First-principles data

We ran PBEsol on HSE06 geometries on the vacancy-N pair (V_Ga–N_O) in beta-Ga₂O₃ (spin-1/2 complex with net charge +3 and nearly Cs symmetry, on the gallium and oxygen sites with 4 O and 3 Ga neighbors at mean distances of 1.84 and 1.91 Å respectively) and found that its summed spin population Σρ(Ga) is 0.04 electrons, its summed spin population Σρ(N) is 0.42 electrons and its summed spin population Σρ(O) is 0.54 electrons.
When the vacancy-vacancy pair (V_N–V_Ga) in hexagonal GaN (q = +2, S = 1, approx. Cs point group) is calculated with PBEsol on HSE06 geometries, the summed spin population Σρ(Ga) is 0.01 electrons and the summed spin population Σρ(N) is 1.99 electrons.